{"formula": "triclinic ZrSe2I2", "sg": "P-1, triclinic", "xc": "LDA", "remark": "doubtful: it includes the strain energy of another functional's geometry", "E_f [eV atom⁻¹]": -1.1}